DFT results

formula, space group, functional, remark, reciprocal of the direction-averaged inverse hole effective mass [m₀]
NaBrF2, R-3m, SCAN+rVV10, -, 1.202
C10H14O4Pt, P-1, r2SCAN+D3(BJ)-ATM+SOC, doubtful, 2.878